Computed values

| formula | symmetry | case | theory | remark | result |
|---|---|---|---|---|---|
| AlCsTe2 (0 0 1) surface | C2/c, No. 15 | 11.9 Å thick film | HSE06 | - | calculated E_g 3.05 eV |
| Pb6S5Te | P-3m1, No. 164 | V_Pb^{0} (site 2 of 3), 36 atoms/cell | MVS | doubtful | total magnetic moment per cell 0.256 μ_B; largest local magnetic moment (spin contribution) 0.008 μ_B |
| OsOCl2 | Immm, No. 71 | N_O, site fraction 1/9 | LDA | doubtful: it includes the strain energy of another functional's geometry | substitutional energy 1.64 eV |
| Sn4GeS4Se | Cm | neutral S vacancy (site 2 of 4), 30-atom cell | LDA | - | calculated ε(lowest unoccupied) − ε(highest occupied) 0.000 eV |